Computed values

compound, space group, case, functional, remark, result
Cd4SSeTe2, P-42m, +2.25% shear strain between [001] and [100], DFT (r2SCAN), -, strain energy 0.989 meV/atom; shear stress τ 0.455 GPa
Li2PbGeS4, I-42m, +2.4% uniaxial strain along [001], DFT (r2SCAN), -, strain energy 1.017 meV/atom; stress along the uniaxial loading direction (positive for tension) 0.623 GPa
wurtzite ZnTe, -, +3% uniaxial strain along [0001], bond-order (force field), -, strain energy 5.230 meV/atom; stress along the uniaxial loading direction (positive for tension) 1.993 GPa
AgGaSe2, P-4m2, +1.6% uniaxial strain along [110], DFT (r2SCAN), -, strain energy 0.531 meV/atom; stress along the uniaxial loading direction (positive for tension) 0.457 GPa
Mg2CdZnSe4, P-4m2, +2% biaxial strain in the (110) plane, DFT-PBEsol, -, strain energy 2.944 meV/atom; average in-plane stress (tensile positive) 0.904 GPa
ZnS, P3m1, -0.5% biaxial strain in the (10-10) plane, PET-OMAD-S+D3(BJ) (machine-learned potential), -, strain energy 0.405 meV/atom; average in-plane stress (tensile positive) -0.699 GPa
HgZn7S6Te2, P3m1, "+3% biaxial strain in the (0001) plane, other dimensions held", PET-OMat-S+D3(BJ) (machine-learned potential), -, strain energy 16.66 meV/atom; average in-plane stress (tensile positive) 3.712 GPa
SiGe3, R3m, -3% biaxial strain in the (0001) plane, DFT (r2SCAN), -, strain energy 25.84 meV/atom; average in-plane stress (tensile positive) -6.601 GPa
SiC, P3m1, +3% biaxial strain in the (11-20) plane, Tersoff (force field), -, strain energy 30.68 meV/atom; average in-plane stress (tensile positive) 15.36 GPa
Zr2Pt2GaSb, I-42d, +1.6% uniaxial strain along [110], PET-OMAD-S (machine-learned potential), -, strain energy 2.838 meV/atom; stress along the uniaxial loading direction (positive for tension) 2.787 GPa
BeCdGe2As4, I-4, -2% uniaxial strain along [001], DFT (r2SCAN), -, strain energy 2.105 meV/atom; stress along the uniaxial loading direction (positive for tension) -1.482 GPa
MgMnNi4Au2N2, I4/mmm, -3% biaxial strain in the (100) plane, hybrid DFT (HSE06), not the ground state; doubtful, strain energy 20.14 meV/atom; average in-plane stress (tensile positive) -8.966 GPa
C, Fd-3m, +3.38% shear strain between [001] and [110], r2SCAN+D3(BJ)-ATM, -, strain energy 11.87 meV/atom; shear stress τ 20.02 GPa
NaO2Cl, C2/c, +0.5% uniaxial strain along [001], DFT (r2SCAN), -, strain energy 0.060 meV/atom; stress along the uniaxial loading direction (positive for tension) 0.262 GPa
Al4NAs3, Amm2, +2% biaxial strain in the (010) plane, GFN1-xTB (tight binding), doubtful: it relaxed to a cell whose proportions differ from the given one's by over 8%, strain energy 3.848 meV/atom; average in-plane stress (tensile positive) 1.577 GPa
Ta2Si, I4/mcm, -1.5% biaxial strain in the (001) plane, hybrid DFT (HSE06), doubtful, strain energy 7.792 meV/atom
Mg2Pb3, R-3m, +3.6% shear strain between [0001] and [11-20], DFT-PBEsol, -, strain energy -0.193 meV/atom; shear stress τ 0.026 GPa
Sc2InN3, I4/mmm, "+2.25% biaxial strain in the (001) plane, other dimensions held", DFT (LDA), -, strain energy 16.31 meV/atom; average in-plane stress (tensile positive) 10.14 GPa
Cs3AgTe, P63/m, -1.5% uniaxial strain along [0001], WC, -, strain energy 1.808 meV/atom; stress along the uniaxial loading direction (positive for tension) -0.586 GPa
Mg5ZnO6, P4/mmm, +1% biaxial strain in the (001) plane, DFT-PBEsol, -, strain energy 1.639 meV/atom; average in-plane stress (tensile positive) 2.996 GPa
orthorhombic Sb2Se3, Pnma, -2% biaxial strain in the (010) plane, SevenNet-0+D3(BJ) (machine-learned potential), -, strain energy 2.631 meV/atom; average in-plane stress (tensile positive) -0.836 GPa
cubic GaSb, -, +3% biaxial strain in the (110) plane, PET-OMat-S+D3(BJ) (machine-learned potential), -, strain energy 17.05 meV/atom; average in-plane stress (tensile positive) 3.003 GPa
LiIrSe2, R-3m, +1.5% biaxial strain in the (11-20) plane, DFT-PBEsol, -, strain energy 2.724 meV/atom; average in-plane stress (tensile positive) 1.570 GPa
LaTaO4, Cmc21, "-3.6% biaxial strain in the (010) plane, other dimensions held", DFT-PBEsol, -, strain energy 55.23 meV/atom; average in-plane stress (tensile positive) -19.85 GPa
zinc-blende AlP, F-43m, -0.5% biaxial strain in the (110) plane, GFN1-xTB (tight binding), -, strain energy 0.449 meV/atom; average in-plane stress (tensile positive) -0.710 GPa
Ba5SSe4, Immm, +0.8% uniaxial strain along [010], DFT (LDA), -, strain energy 0.728 meV/atom; stress along the uniaxial loading direction (positive for tension) 0.851 GPa
BaAgP, P-6m2, -1.5% uniaxial strain along [0001], DFT (r2SCAN), -, strain energy 1.763 meV/atom; stress along the uniaxial loading direction (positive for tension) -1.330 GPa
Na3TeF, Pm-3m, +3.6% uniaxial strain along [111], PET-OMAD-S (machine-learned potential), -, strain energy 3.706 meV/atom; stress along the uniaxial loading direction (positive for tension) 1.581 GPa
LuCuO2, P63/mmc, -1.5% biaxial strain in the (10-10) plane, SevenNet-l3i5 (machine-learned potential), -, strain energy 5.472 meV/atom; average in-plane stress (tensile positive) -4.098 GPa
Al2B3N5, R3m, "-2.25% biaxial strain in the (0001) plane, other dimensions held", DFT-PBEsol, -, strain energy 17.32 meV/atom; average in-plane stress (tensile positive) -16.91 GPa
ZrNi5, Cmmm, -0.8% uniaxial strain along [010], EAM (force field), -, strain energy 0.179 meV/atom; stress along the uniaxial loading direction (positive for tension) -0.609 GPa
NbCoSi, F-43m, +4.5% uniaxial strain along [111], DFT (r2SCAN), -, strain energy 24.51 meV/atom; stress along the uniaxial loading direction (positive for tension) 11.84 GPa